Q: What does r²SCAN + Landauer transport give for interstitial H at the asymmetric 52.2° grain boundary (3 -4 0)/(2 -11 10) (Σ75) in fcc Cu (site ranked 18 of 151 from the most stable by a learned potential, 1.04 solute atoms per nm²) (remark: this method missed its lab check on pure metals' clean boundaries; may depend on the cell's size)?
A: The ΔγGB (specific resistance change from the clean GB) is 0.015 fΩ m², the RA product is 0.210 fΩ m², the mean reflection coefficient for electrons is 19.7 % and the area-normalized Landauer conductance is 0.9376 ×10¹⁵ S/m².

Task: estimate the rev-vdW-DF2 result for the bond-scission step SiClN(C(CH3)(NCH(CH3)2))(CH(CH3)2)(ad) → Cl(ad) + SiN(C(CH3)(NCH(CH3)2))(CH(CH3)2)(ad) on the Si-terminated (111) facet of CoSi2 (remark: this method missed its lab check; the saddle is mainly another motion than the bond's breaking).
Answer: activation energy (Ea) relative to the adsorbed reactant state 0.80 eV

Q: What does DFT (r2SCAN) give for an unsupported (100) film with a thickness of 0.76 nm, made of Rh (Fm-3m, #225) (4 atomic layers thick, top surface covered by an ordered fluorine overlayer at 6.9 atoms nm⁻²) (remark: magnetic here, unlike the bulk, perhaps spuriously)?
A: The adsorbate height h_F measured from the film's topmost atom is 1.54 angstrom and the shortest F–Rh adsorbate–substrate distance is 2.08 angstrom.

Task: estimate the ωB97M-V/SMD//B3LYP-D4 result for acid hydrolysis of the Si–O bond in the SiO2 cluster model SiF3-OSiH3 by aqueous H3O⁺ (associative pathway, 3 additional explicit waters, etchant concentration 1 mol/L) (remark: this method missed its lab check; the change with temperature is unreliable; probably too high, as the hydronium must stay beside the bond).
Answer: ΔG‡ at 80 °C (maximum rise in G from the reactants or any prior minimum) 79.3 kJ mol⁻¹, lg(k/s⁻¹) per bond from Eyring theory at 80 °C and c(etchant) = 1 mol/L 1.1, ΔG‡ at 160 °C (maximum rise in G from the reactants or any prior minimum) 97.1 kJ mol⁻¹ and lg(k/s⁻¹) per bond from Eyring theory at 160 °C and c(etchant) = 1 mol/L 1.2

Task: estimate the rev-vdW-DF2 result for CH3NHCH adsorbed on the Al/Co termination of CoAl(110) (remark: some starts fell apart, so it may be short-lived).
Answer: net charge of the adsorbed species by Bader analysis -0.53 e, work-function difference between the surface with and without the adsorbate, one adsorbate per 0.91 nm² -0.97 eV and highest unscaled harmonic adsorbate frequency ω_max 3262 cm-1

Task: estimate the r²SCAN with HSE06 band edges result for the nitrogen interstitial (N_i) in GaInZnO4 (R3m, #160) (remark: a lower state may be missing; a charge may not be stable; the host's gap may be too narrow).
Answer: (+/2+) double donor level above the valence band 1.07 eV and (+/2+) double donor level below the conduction band 1.95 eV

Q: What does r²SCAN-D4/SMD//B3LYP-D4 give for the wet-etch step in which aqueous HF2⁻ cleaves the Ge-H bond of the Ge cluster model GeH(GeH3)2-H (direct mechanism with no adduct intermediate, 2 additional explicit waters, etchant concentration 1 mol/L) (remark: this method missed its lab check; ωB97M-V's barriers for Ge and SiGe are far above those from measured etch rates)?
A: The ΔG‡ at 25 °C (maximum rise in G from the reactants or any prior minimum) is 122.0 kJ mol⁻¹ and the lg(k/s⁻¹) per bond from Eyring theory at 25 °C and c(etchant) = 1 mol/L is -8.6.

Q: What does DFT (r2SCAN) give for W at the Mo(110)/α-quartz SiO2(0001) coincidence interface with O-terminated SiO2 (1 solute per 1.19 nm², 17:6 surface unit cell match, twist angle 4.7°, SiO2 strain -0.9% and -4.3%) (remark: not checked against measurements; an idealized interface, with no sites tried inside the SiO2; the partner has distorted)?
A: The segregation energy at the most stable site, relative to a substitutional site in bulk Mo (negative = favorable segregation) is -0.02 eV.